Formula & Space group & Case & Theory & Remark & Result \\
\hline
amorphous Sc2O3 & - & one Ne atom, at one cell's lowest site, centred 2.06 Å from the nearest atom of the undisturbed glass, closest contact Ne to O 2.33 Å & r2SCAN on r2SCAN+rVV10 geometries & not checked against measurements; a learned potential made the glass & ΔE_sol (free gas → dissolved state, negative if exothermic) 1.20 eV \\
adsorbate-free wurtzite-type ZnO(10-10) & - & O atom (in ClMoO2; bonded to Mo, and to Zn of the surface) of reacted MoO2Cl2 (split into ClMoO2 (on O and Zn) and Cl (on Zn)), at a coverage of 0.75/nm² & HSE06 ΔSCF on r2SCAN+rVV10 geometries & not checked against measurements; other products may be lower & O 1s core-level shift (CLS) from the line of O bound to Mo in gas-phase MoO2Cl2 -2.86 eV \\
Ni(cyclo[C(CHCH3)CHCHCHCH]) adsorbed on Ni-terminated δ-Ni2Si(100) (axes b < a < c) precovered with 15.3 Si per nm² & - & 1.05 nm² cell & r2SCAN+rVV10//rev-vdW-DF2 & the same calculation in rev-vdW-DF2 missed its lab check on clean surfaces; it binds differently on the clean surface & weakening of adsorption relative to the clean surface (positive if weaker) 0.86 eV \\
single Ti adatom on bare TiN(111), ending in Ti & - & - & rev-vdW-DF2 & the same calculation in r2SCAN+rVV10 missed its lab check on barriers; the search for paths was incomplete & activation energy for adatom hopping along the easiest direction 0.098 eV \\
HfZrO4 & Pc & Sc on Hf's site next to a vacancy of O, on the O site with 2 Hf + 2 Zr neighbours at a mean 2.19 Å, net spin 1 μB at charge -2 and 0 μB at charge -3, in a metastable form at charge -3 & DD-r2SCAN & the pair isn't bound at some charges; the host also self-traps holes; such values missed their lab check & vertical emission energy for radiative capture of a hole by the defect in charge state -3 5.23 eV \\
rutile TiO2 & P42/mnm & Hg on Ti's site, charge -1, spin 1/2, about Ci symmetry & DD-PBE0 on HSE06 geometries & this charge is never the stable one & spin population summed over all Hg atoms 0.24 electrons; spin population summed over all O atoms 0.75 electrons; spin population summed over all Ti atoms 0.01 electrons \\
shorted capacitor of monoclinic (P21/c) Hf0.5Zr0.5O2 (001) between RuAl(110) electrodes & - & 8 cation planes thick, ordered alloy, clamped to the polar phase's lattice, twofold axis a along the polar phase's long axis, CsCl-type RuAl strained to fit the film, abrupt single-domain model & PBEsol with a finer k-mesh on r2SCAN+rVV10 geometries & the same calculation in HSE06 missed its lab check & mean electron SBH of the two contacts 1.04 eV; valence band offset to the electrode Fermi level, averaged over both interfaces 2.76 eV \\
F adatom on Pt(111) & - & - & RPBE//rev-vdW-DF2 & the same calculation in rev-vdW-DF2 missed its lab check & adsorption energy (negative values indicate binding) -2.67 eV; ΔE_form (ref. HF(g) and H2(g)) 1.01 eV \\
amorphous In-Ga-Zn oxide (In:Ga:Zn = 1:2:1) & - & 18 Zn atoms, defect-free, quenched sample 6 & r2SCAN & not checked against measurements; a learned potential made the glass & site-to-site standard deviation of the initial-state zinc 1s core-level shift 0.29 eV; most negative deviation of the initial-state zinc 1s binding energy from its mean -0.68 eV; max. initial-state Zn 1s BE shift (vs. the mean of these Zn atoms) 0.63 eV \\
4H-SiC & - & substitutional Ca impurity at the Si site, 4H structure, charge state -2, at the silicon site coordinated by 4 carbon atoms at 1.88 to 1.89 Å & r2SCAN & such values missed their lab check & initial-state chemical shift of the C 1s binding energy with respect to the defect-free host, averaged over 3 atoms located 2.2 Å from the center of the defect -2.21 eV; initial-state chemical shift of the carbon 1s binding energy for one atom 2.3 Å from the centre of the defect, referenced to the perfect lattice -2.05 eV; initial-state chemical shift of the carbon 1s binding energy for one atom 3.0 Å from the centre of the defect, referenced to the perfect lattice -0.57 eV \\
diamond(100)-(2×1) with H on both atoms of every dimer, one each & - & etch step (*C)2(*CH)CH + I(g) → (*C)2(*CH)C• + HI(g) (I• taking H), lateral cell area of 1.01 nm² & HSE06-D3(BJ)//r2SCAN+rVV10 with a ωB97M-V cluster correction & not checked against measurements; the gas has taken charge in one state, which semilocal DFT tends to put too low; without the halogen atom's spin-orbit coupling & adsorption energy of the reactant in the initial state, negative when bound -0.38 eV \\
antiparallel bilayer of CdI2-type ZnBr2 on ZrS2 with its upper layer shifted 5/6 of the cell's long diagonal from AbC CbA stacking & - & sites lettered from the bottom, anions upper-case, strained to a shared lattice, AbC AcB at 1/3 & r2SCAN+rVV10 & not checked against measurements & total energy relative to the AbC AcB stacking 40.20 meV per unit cell; vdW gap d_vdW (atomic plane to atomic plane) 3.484 angstrom; potential step (top vacuum minus bottom vacuum) 90.3 mV \\
Sn-decorated Σ7(321)/[-111] STGB in fcc-Rh & - & replacing Rh, 3.7 solute atoms per nm² & r2SCAN & - & shortest Sn–Rh interatomic distance 2.55 angstrom; Bader charge of the Sn solute 0.86 e; expansion normal to the boundary relative to the clean boundary 0.20 angstrom \\
alpha-GaN & - & Al–Be complex (Al_Ga–Be_i), charge +2, atom: Be with 3 N at 1.67 to 1.68 Å, 1 Al at 2.24 Å and 5 Ga at 2.26 to 2.59 Å, part of the defect & HSE06 ΔSCF on r2SCAN geometries & such values missed their lab check, which had only other elements & Be 1s core-level shift with respect to Be_Ga in the -1 charge state 2.79 eV \\
Si2CN4 & Aea2 & substitutional Er impurity at the C site & DD-RSH-CAM & the carriers may be the host's own; a charge may not be stable; this method missed its lab check; 4f levels left out & transition level ε(-/2-) measured from the VBM 5.34 eV; transition level ε(-/2-) measured down from the CBM 2.12 eV \\
a bilayer of α-In2Se3-type In2Te3 (fourfold side up) on α-In2Se3-type In2Te3 (fourfold side down) in AbBcA BaCcB stacking & - & sites lettered from the bottom, anions in capitals & r2SCAN+rVV10 & not checked against measurements; a layer's own planes slip at some shifts, so it may keep its form only by symmetry & calculated energy gap 0.81 eV \\
Pt diffusion along the (10-12)[1-210] symmetric tilt grain boundary in hcp Ru & - & - & PBEsol & the same calculation in r2SCAN missed its lab check & sum of migration energy along [1-210] and any defect formation energy 4.15 eV; sum of migration energy along [10-1-1] and any defect formation energy 4.42 eV; activation energy difference relative to bulk diffusion, along the easiest direction -1.19 eV; activation energy in the easiest direction minus the bulk value, plus the segregation energy -1.35 eV \\
indium gallium oxide (amorphous, 1 In per 5 Ga) & - & O atom (bonded to 2 In and 2 Ga; 3.24 Å from the defect) at interstitial H (charge -1; as H on metal; nearest metals Ga at 1.6 Å, Ga at 2.1 Å, In at 2.9 Å, Ga at 3.0 Å and Ga at 3.0 Å) & r2SCAN & such values missed their lab check; a learned potential made the glass; usually not the lowest form at this charge & ¹⁷O C_Q 1.69 MHz; asymmetry parameter η of the electric field gradient tensor 0.73 \\
Al4Sb3As & P-43m & interstitial Na, an ordered alloy & r2SCAN+rVV10 with HSE06 band edges & a lower state may be missing & most positive thermodynamically stable charge state 1 e; lowest charge state that is stable 0.00 e \\
intermediate of the gas-phase addition Mo((CH3)3CN)2(N(CH3)2)2 + BH3 → MoH(BH2NC(CH3)3)((CH3)3CN)(N(CH3)2)2 & - & on the singlet surface, new bonds made with the old ones still present & r2SCAN-D4//ωB97X-D3(BJ) & not checked against measurements & 298 K enthalpy referenced to the isolated reactants -150.6 kJ/mol \\
hydroxylated monoclinic HfO2(-111), with 2.3 terminal OH and 2.3 bridging OH per nm² & - & C atom (in C9H17N2Zr; bonded to H, 2 C and Zr; one of 5 alike) of the adsorbed product of the step O-H* + ZrCp(NMe2)3 → O-Zr(C5H5)(NMe2)2* + HNMe2, coverage 0.76 per nm² & r2SCAN on r2SCAN+rVV10 geometries & the product may have lower forms & ground-state Bader charge of C -0.18 e; Bader charge of C with the core hole (hole charge included) -1.29 e; Bader electrons gained by the adsorbate upon core-hole creation (overestimates the charge transfer) 0.19; highest minus lowest initial-state C 1s core-level shift (CLS) among like atoms 0.11 eV \\
sulfur vacancy with an added fluorine atom near the interface of amorphous HfO2 deposited on monolayer MoS2 & - & 1.5 Å from interface 1 in monolayer MoS2 & r2SCAN+rVV10 & one site in one model; the same calculation in HSE06 missed its lab check & thermodynamic charge transition level ε(+1/0) relative to the valence band maximum of monolayer MoS2 1.16 eV \\
substitutional F on the O site in amorphous Ga-Zn-O (Ga:Zn = 2:1) & - & - & r2SCAN & a learned potential made the glass; not checked against measurements & standard deviation of the (+1/-1) charge transition level over sites 0.22 eV \\
hydroxylated (101) face of α-cristobalite SiO2 with 4.9 OH nm⁻² present as single silanols & - & band of the antisymmetric Hf-Cl stretch of Cl bonded to Hf (mixed with the torsion of OH bonded to Si; one mode per cell) at the reacting site before the step O-HfCl3* + H2 → O-HfHCl2* + HCl (earlier: HfCl4 binds at O-H and loses Cl as HCl), lateral cell size 1.6 nm² & r2SCAN+rVV10 & less sure, as it couples to atoms that were held & relative contribution of the named vibration to the band 63 % \\